Calculated properties

compound & space group & method & remark & result \\
\hline
AlAg$_{3}$ & #25 & GGA-PBEsol & doubtful: the k-mesh, or the interpolation on it, may be too coarse & DOS near E$_{F}$ (about ±0.2 eV) 0.311 states/eV per atom \\
Sn$_{2}$YZn & #123 & r²SCAN+SOC & - & DOS near E$_{F}$ (about ±0.2 eV) 0.437 states/eV per atom; ⟨v$_{F}$⟩ 7.272 10⁵ m/s \\